Computed values

compound  space group  method  result
Ba₆PtAgAu  No. 163  r²SCAN  per-atom electron population of the occupied Au(5d) states 9.8; band center ε_5d − E_F of occupied Au states -4.89 eV
BaIn₃Ga  No. 63  r²SCAN  ħω_p (intraband, unscreened) 4.03 eV; lowest of the three principal unscreened plasma energies 2.72 eV; energy of the lowest-lying plasmon 10.91 eV; solar absorptance at zero transmittance 38 %; VLT (10 nm film) 15 %; spectral extent of optical hyperbolicity 0.12 eV
BaSn₃O₄  No. 190  r²SCAN  m_n* parallel to the (001) plane 0.53 m_0; electron effective mass along [001] 1.1 m_0
Sr₄AsSe₂Cl  No. 139  r2SCAN+rVV10  density-of-states mass of conduction electrons 0.78 m_0; effective density of states at the conduction band edge at 300 K 1.7e+19 per cm³; energy distance from the lowest conduction band to the next 0.00 eV; valence-band hole effective mass 0.63 m_0; DOS effective mass m*_DOS (holes) 1.0 m_0; N_V (300 K) 2.6e+19 per cm³